CuV2Te4 in C2/m by r2SCAN -> average nearest-neighbor distance at the 6-coordinate Cu site 2.794 Å
copper(II) metaborate (CuB2O4) in C2/c by HSE06 (remark: not the ground state) -> average nearest-neighbor distance at the 6-coordinate Cu site 2.187 Å